{"compound": "HfO2 (amorphous, 6.7 surface OH per nm²)", "system": "surface Hf atom (bonded to 6 O, and to S of the adsorbate; 3.3 Å below the adsorbate-free surface's top heavy atom) beside intact adsorbed PhSH, adsorbate coverage of 0.84 per nm²", "method": "HSE06 ΔSCF on r2SCAN+rVV10 geometries", "remark": "its lab check passed, but had no case like this; one small patch, and a learned potential made the glass; less sure for a transition metal in a compound", "core-level Hf 4f7/2 binding-energy shift (relative to the substrate's own line) [eV]": 0.26}